Calculated properties

| crystal | symmetry | case | functional | remark | result |
|---|---|---|---|---|---|
| a single Mo adatom on W(110) with Co in a quarter of its top layer | - | - | DFT (PBEsol) | not checked against measurements; the added element's arrangement is assumed | hopping barrier along the easiest diffusion direction 1.392 eV; activation energy for adatom exchange with a surface atom 1.472 eV |
| periodic (001) heterostructure of alternating SrTiO$_{3}$ and BaTiO$_{3}$ perovskite layers | - | 1 and 3 cation planes in turn, stress-free, space group Cm, pseudocubic axes a ≤ b | r2SCAN+rVV10 | not checked against measurements; omits the quantum motion that keeps real SrTiO3 non-polar | mean Ti polar displacement along the a axis 0.090 Å; average polar displacement of Ti along b 0.090 Å; site-averaged Ti polar displacement δ$_{c}$ 0.100 Å |
| initially unpassivated InP(110) with fluorine adsorbed to an areal density of 1.4 atoms/nm² | - | 1.47 nm² supercell | r2SCAN+rVV10 | from a provisional projection | average In-P back-bond ICOHP before surface modification (bonds that stay intact, surface In that receives 1 added F) -4.89 eV; average In-P back-bond ICOHP after surface modification (unbroken bonds, surface In with 1 added F) -4.34 eV |
| the gas-phase reaction V(SMe)4 → V(SMe)3 + SMe | - | - | r2SCAN-D4//PBE0-D3(BJ) | not checked against measurements | bond-breaking enthalpy at 298 K 278.5 kJ mol⁻¹ |
| cubic zirconium nitride | Fm$\bar{3}$m | N lattice sites left vacant at random, concentration 24% on the nitrogen sublattice, 12.0 per 100 sites overall | DFT (PBEsol) | - | typical nearest-neighbour N–N separation 3.21 Å; typical interatomic distance from nitrogen to the closest zirconium atom 2.23 Å; typical nearest-neighbour Zr–Zr separation 3.13 Å |
| amorphous InGaZnO_x (In/Ga/Zn molar ratio 3/1/2) | - | O atom (neighbours In at 2.06 Å (which has 4 O), In at 2.07 Å (5 O), In at 2.17 Å (5 O); 2.08 Å from the defect) at an O vacancy (charge +2; the missing O was bonded to 2 In and 1 Ga; nearest metals In at 2.3 Å, In at 2.4 Å, Ga at 2.6 Å, Zn at 3.4 Å and Ga at 3.5 Å) | LAK ΔSCF on r2SCAN geometries | not checked against measurements; a learned potential made the glass; without the cell's charged background, about 0.2 eV higher per unit of positive charge | O 1s core-level binding energy shift relative to the O average in the defect-free film 0.15 eV |
| the bcc W(110) / 1 atomic plane of bcc Mo(110) / bcc W(110) junction | - | listed from the bottom up, strained by up to 0.4%, close-packed rows parallel | r2SCAN meta-GGA | an idealized interface | interplanar spacing across the interface between the lower W and the Mo 2.23 Å; shortest W–Mo distance across the interface between the lower W and the Mo layer 2.74 Å |
| clean C54 TiSi$_{2}$(001) surface | - | surface Ti atom (bonded to 8 Si, and to S of the adsorbate; level with the adsorbate-free surface's top heavy atom) beside intact adsorbed EtSH, adsorbed at an areal density of 0.64/nm² | PBEsol ΔSCF on r2SCAN+rVV10 geometries | its lab check passed, but had no case like this; the thin slab distorts; the surface is metastable, as it has a lower form | Ti 2p3/2 CLS relative to the substrate component 0.47 eV |
| uncovered (110) face of molybdenum | - | C atom (in CH2; bonded to 2 H, and to 3 Mo of the surface) of the adsorbed product of the step Me* → CH2* + H* (earlier: Me is adsorbed alone), adsorbed at an areal density of 0.89/nm² | RPBE ΔSCF on r2SCAN+rVV10 geometries | the product may have lower forms | C 1s BE (vs. E$_{F}$, one-point calibration to experiment) 283.44 eV |
| cubic ruthenium aluminide | Pm$\bar{3}$m | vacancy-mediated Zn diffusion, on the Ru sublattice, in a pair with one Ru vacancy | optB86b-vdW on r2SCAN geometries | the same calculation in r2SCAN missed its lab check; an upper bound | diffusion activation energy at constant vacancy concentration 2.10 eV |
| wurtzite gallium nitride | - | substitutional Os impurity at the Ga site, total magnetization (μB): 2 for q = +3, 1 for q = +2 | HISS | - | configuration coordinate displacement ΔQ for the +3/+2 transition 1.77 amu^½ Å; maximum atomic displacement between charge states +3 and +2 0.08 Å |
| initially bare CoSi2(111), ending in a Si-Co-Si trilayer, after adsorbing 8.2 H per nm² | - | 1.10 nm² supercell | RPBE//r2SCAN+rVV10 | - | electron work function 4.14 eV; ΔΦ relative to the unmodified surface -0.91 eV |
| non-crystalline HfO$_{2}$ with 6.7 surface OH groups per square nanometer | - | reaction O-H* + HfCp(NMe2)3 → O-Hf(C5H5)(NMe2)2* + HNMe2 (HfCp(NMe2)3 = (cyclopentadienyl)tris(dimethylamido)hafnium), surface cell area 1.19 nm², p = 10 Pa | transition-state theory on HSE06-D3(BJ)//r2SCAN+rVV10 | r2SCAN+rVV10 missed its lab check on sticking probabilities; a lower path may exist; includes a rearrangement of the surface; one patch of a glass that a learned potential made | log10[k(250 °C)/s⁻¹] for the adsorbed precursor state reacting 12.7 |
| m-phase Hf$_{0.5}$Zr$_{0.5}$O$_{2}$ (P21/c) with a silicon content of 6.25% of all cations | - | 0 GPa, Hf$_{15}$Zr$_{15}$Si$_{2}$O$_{64}$ quasirandom supercell, single configuration | DFT-LDA | not checked against measurements | average high-frequency dielectric constant ε$_{∞}$ 5.03 |
| Cl adsorbed on clean Si(100)-p(2×2) with tilted dimers, 13.5 atoms/nm² | - | 1.18 nm² supercell | r2SCAN+rVV10 | a rebuilt layer, which a real surface needn't reach | mean net atomic charge (Bader) of added Cl with 1 Si neighbors -0.76 e; mean Cl-Si bond distance for added Cl coordinated to 1 Si 2.054 Å |
| delafossite CoPdO2 | R-3m | r2SCAN structure | HSE06 hybrid DFT | - | (ρ₀λ)_a, constant mean free path 15.8 ×10⁻¹⁶ Ω m²; product of bulk resistivity and electron mean free path for current along c, with constant mean free path 2370 ×10⁻¹⁶ Ω m²; ratio λ/⟨σ⟩ of mean free path to direction-averaged conductivity (constant λ) 23.7 ×10⁻¹⁶ Ω m² |
| gas-phase reaction RuHF2 → RuF + HF | - | - | transition-state theory on ωB97M-V//PBE0-D3(BJ) | not checked against measurements; the saddle lies below the separated products; spin-orbit coupling is treated only roughly | lg(k∞/s⁻¹) at T = 200 °C -2.8; lg(k∞/s⁻¹) at T = 300 °C 0.3; lg(k∞/s⁻¹) at T = 400 °C 2.3 |
| aqueous oxidation of the Si-Si bond of Si(OH)-Si at a corner of a ten-atom cage cut from silicon and capped with H, as on a (111) face (a cluster model of silicon) by HO2⁻ | - | 3 more waters included explicitly, 1 mol dm⁻³ etchant, oxidation proceeds stepwise | r2SCAN-D4/SMD//B3LYP-D4 | this method missed its lab check | free energy of the pre-reaction complex with respect to the isolated reactants at 25 °C -18.1 kJ mol⁻¹; G(TS1) − G(separated reactants) for Si–O formation at 25 °C 23.1 kJ mol⁻¹; ΔG(INT) vs. separated reactants (adduct, 25 °C) -1.6 kJ mol⁻¹; TS2 free energy relative to the sum of the isolated reactants (Si-O forms as Si-Si and O-O break with H transfer, T = 25 °C) -11.2 kJ mol⁻¹; relative Gibbs energy of the post-reaction complex (25 °C, separated reactants as zero) -505.2 kJ mol⁻¹ |
| tetragonal copper dialuminide | I4/mcm | substitutional Ge impurity at the Al site | optB86b-vdW on r2SCAN geometries | not checked against measurements | solution energy of Ge relative to bulk Ge and bulk Al 0.33 eV |
| non-crystalline Al$_{2}$O$_{3}$ with 7.2 surface OH groups per square nanometer | - | reaction AcOH → OAc* + H* (by O-H scission; AcOH = acetic acid), surface cell area 1.11 nm² | rev-vdW-DF2//r2SCAN+rVV10 | r2SCAN+rVV10 missed its lab check on barriers; includes a surface proton's move; one patch of a glass that a learned potential made; the slab has a lower form | energy barrier with respect to the adsorbed state 0.30 eV |
| the aqueous cleavage of the Si-O bond of Si(OSi(OH)3)2(OH)-OSi(OH)3 (a cluster model of SiO2) by acid hydrolysis with H3O⁺ | - | 3 further explicit waters, etchant at 1 mol/L, associative path | LC-ωPBE-D3(BJ)/SMD//B3LYP-D4 | this method missed its lab check; the change with temperature is unreliable; probably too high, as the hydronium must stay beside the bond | log10(k$_{Eyring}$/s⁻¹) per bond at 80 °C with 1 mol/L etchant -3.5; log10(k$_{Eyring}$/s⁻¹) per bond at 160 °C with 1 mol/L etchant -2.7 |
| amorphous Ga-Zn-O with Ga:Zn = 1:5 | - | Ga atom (neighbours O at 1.83, 1.86, 1.86 and 1.89 Å; nearest metal Zn at 2.91 Å; 5.05 Å from the defect) at an O vacancy (charge +1; the missing O was bonded to 4 Zn; nearest metals Zn at 1.8 Å, Zn at 2.3 Å, Zn at 2.5 Å, Zn at 2.7 Å and Zn at 3.1 Å) | LAK on r2SCAN geometries | not checked against measurements; a learned potential made the glass; it may ionize in a larger cell; the isotropic part lacks core polarization; this form is never the stable one in HSE06 | ⁶⁹Ga isotropic hyperfine coupling constant 83.7 MHz; principal ⁶⁹Ga hyperfine coupling constant of smallest magnitude 80.4 MHz; principal ⁶⁹Ga hyperfine coupling constant of intermediate magnitude 80.6 MHz; ⁶⁹Ga hyperfine tensor eigenvalue of greatest magnitude 90.1 MHz |
| gas-phase dissociative electron attachment e⁻ + SnH3(NHtBu) → SnH3 + NHtBu⁻ | - | - | ωB97M-V//ωB97X-D3(BJ) | not checked against measurements | minimum energy thermochemically required for the reaction at 0 K 2.14 eV |
| amorphous In-Ga-Zn oxide (In:Ga:Zn = 2:1:2) | - | In atom (neighbours O at 2.10, 2.12, 2.15, 2.24 and 2.32 Å; nearest metal Zn at 2.99 Å; 3.68 Å from the defect) at interstitial H (charge 0; as H on metal; nearest metals Zn at 1.7 Å, Zn at 1.8 Å, In at 2.9 Å, In at 3.3 Å and In at 3.5 Å) | HSE06 on r2SCAN geometries | a learned potential made the glass; the structure isn't a minimum in HSE06; this form is never the stable one in HSE06 | integrated s spin density within the atom's PAW sphere -0.001 electrons; p contribution to the atom's net spin in its projector augmented-wave (PAW) sphere -0.001 electrons; spin-up minus spin-down d occupation in the atom's PAW sphere 0.000 electrons |